First-principles data

r2SCAN meta-GGA predicts that MgAgBO3 (P-1, No. 2) has a me* of 0.50 m_0. HSE06 hybrid DFT predicts that MgCa7Si4 (P-43m, No. 215) has an excess enthalpy over a mechanical mixture of Fm-3m Mg2Si and Fm-3m Ca2Si of 20.03 meV atom⁻¹. r2SCAN meta-GGA predicts that CdLiCsS2 (P3m1, No. 156) has an enthalpy of formation of -1.21 eV per atom. DFT (PBEsol) gives AgCu2Ni (P2/m, No. 10) an atomic volume of 12.5 Å³ per atom. r2SCAN meta-GGA predicts that AlCu4Hf (F-43m, No. 216) has an enthalpy of formation of -0.20 eV per atom. r2SCAN+rVV10 predicts that Pb4SeTe3 (P4/mmm, No. 123) (biaxially strained by -3% in the (110) plane) has an atomic volume of 31.1 Å³ per atom. EAM (force field) gives TiWCu (P4/nmm) an atomic volume of 15.4 Å³ per atom. r2SCAN meta-GGA gives VTa2ZrSi2 (Cm, No. 8) an atomic volume of 16.1 Å³ per atom. r2SCAN meta-GGA predicts that ZnMgY2Cs2Se6 (Amm2, No. 38) has an atomic volume of 31.2 Å³ per atom. DFT (PBEsol) predicts that SnSi2Ge3N8 (Pm, No. 6) has an average ε∞ of 5.084 and a long-wavelength refractive index n∞ averaged over polarisation directions of 2.255. AM05 gives Ag2BaSiS3Se (P1, No. 1) an atomic volume of 23.4 Å³ per atom. SCAN+rVV10 gives PdBa2O4 (Cmmm, No. 65) a me* of 2.28 m_0. DFT-LDA predicts that Pt10SiGe (P-1, No. 2) (remark: doubtful: the cells may differ in a second way, such as a distortion that only some of them made, so their differences needn't come from the stated change) has a density of electronic states g(E) within roughly 0.4 eV on either side of the Fermi level of 0.823 states/eV per atom. HSE06 hybrid DFT predicts that Sc3Zn2Ga (P-3m1) has a calculated energy band gap of 0.00 eV. PET-OMAD-S (machine-learned potential) gives SrAuAl3 (I4mm) (remark: without LO-TO splitting) a highest Γ-point phonon frequency of 317 cm-1. rSCAN gives MgWRu2 (P4/mmm) a density of electronic states g(E) within roughly 0.2 eV on either side of the Fermi level of 0.358 states/eV per atom and a mean Fermi velocity ⟨vF⟩ of 4.199 10⁵ m/s. EV93 predicts that SrMgNF (R3m, No. 160) has an average ε∞ of 3.659 and a long-wavelength refractive index n∞ averaged over polarisation directions of 1.913. DFT (PBEsol) predicts that ZnSiPSb (Cc) has a lowest optical phonon frequency at Γ (imaginary shown as negative) of 68.19 cm-1. HSE06 hybrid DFT predicts that AuCa2 (Cmce, No. 64) has a calculated energy band gap of 0.00 eV. DFT (PBEsol) predicts that Pd3ZrB (Pm-3m, No. 221) has a lowest optical phonon frequency at Γ (imaginary shown as negative) of -84.70 cm-1. r2SCAN meta-GGA gives Ga2AlBN4 (P-42m) (-0.75% biaxial strain in the (001) plane) an atomic volume of 9.5 Å³ per atom. HSE06 hybrid DFT predicts that Mg3Hg3Se5Te (P3m1) has a calculated minimum direct energy gap of 0.330 eV and a mh* (harmonic average over directions) of 0.206 m_0. DFT (PBEsol) predicts that Zn2Ge (Fm-3m) (on the lattice of Zn2Si) has a lowest optical phonon frequency at Γ (imaginary shown as negative) of 146.5 cm-1. HSE06 hybrid DFT gives magnesium sulphate (I-4, No. 82) ([001] axis strained uniaxially by -0.5%) a calculated energy band gap of 7.44 eV. PET-OMAD-S (machine-learned potential) gives ZnCd2STe2 (Cm, No. 8) an atomic volume of 28.6 Å³ per atom. DFT (PBEsol) predicts that Ga3AlAs2Sb2 (Pmm2) (+1.6% biaxial strain in the (100) plane) has an atomic volume of 26.2 Å³ per atom. r2SCAN meta-GGA gives Al2PSb (Pmc21, No. 26) (6 GPa) an atomic volume of 22.9 Å³ per atom. HSE06 hybrid DFT predicts that PbCa2Br6 (C2/m, No. 12) has a calculated minimum direct energy gap of 4.374 eV. r2SCAN meta-GGA predicts that Ag5Sr (P6/mmm, No. 191) (biaxially strained by +3% in the (11-20) plane) (remark: doubtful) has a strain energy of 11.36 meV atom⁻¹. G0W0+BSE predicts that H2GaCl5 (P1, No. 1) has a binding energy Eb of the lowest-energy direct exciton of 1.778 eV, a lowest bright exciton energy of 6.133 eV and a refractive index at 589 nm including excitonic effects of 1.686. r2SCAN+rVV10 gives CdNi2Ca (R-3m, No. 166) (using the BaNi2Cd cell parameters) a density of electronic states g(E) within roughly 0.2 eV on either side of the Fermi level of 0.667 states/eV per atom and a mean Fermi velocity ⟨vF⟩ of 4.320 10⁵ m/s. HSE06 hybrid DFT gives BeMgSbH (P3m1, No. 156) a calculated energy band gap of 0.00 eV.